Simulation summary

* InGa3AlP5 (indium gallium aluminum phosphide) [Imm2, no. 44], (100) slab, 3.9 Å thin film: DFT-HSE06 calculated E_g^dir 2.457 eV
* ThS2 (thorium sulfide) [Fm-3m, no. 225]: DFT-r2SCAN calculated E_g^dir 3.012 eV
* CdC4N2H4Cl2 [C2/m]: DFT-HSE06 calculated E_g^dir 4.198 eV
* MgAgCl3 [P-31m]: DFT-r2SCAN calculated E_g^dir 3.725 eV
* RbLiWO4 [I-4], (100) surface, 5.8 Å film: r²SCAN+D3(BJ) calculated E_g^dir 5.550 eV
* Cs2AgGaCl6 (cesium silver gallium chloride) [Fm-3m, no. 225], (110) slab, 10.8 Å thin film: DFT-HSE06 calculated E_g^dir 3.228 eV
* In3Ga2P4Sb [Cm, no. 8], (010) slab, 8.2 Å thin film: DFT-r2SCAN calculated E_g^dir 1.482 eV
* Li-Ca-Bi compound LiCaBi [Pnma, no. 62], (100) slab, 11.5 Å thin film: vdW-DF-C09 calculated E_g^dir 0.629 eV
* Mg2Si [Fm-3m]: DFT-r2SCAN calculated E_g^dir 2.492 eV [measured: smallest direct gap 2.17 eV]
* AuGaS2 [R-3m], (11-20) surface, 5.4 Å film: optB88-vdW (remark: doubtful: the cell's symmetry or starting geometry may have kept it from a lower structure) calculated E_g^dir 1.198 eV
* Ca2BiF (calcium bismuth fluoride) [P21/c, no. 14]: DFT-r2SCAN calculated E_g^dir 1.529 eV
* Cs2PdTeO6 [P-3m1, no. 164], (11-20) slab, 9.6 Å thin film: HSE12s calculated E_g^dir 3.638 eV